Computed values

Al (space group Fm-3m), He interstitial (He_i), additional low-lying site, He in 4-fold Al coordination, offset by 1.72 Å from the nearest unrelaxed Al position / r2SCAN / net Bader charge of helium: -0.20 e / Bader atomic volume of helium: 5.5 Å3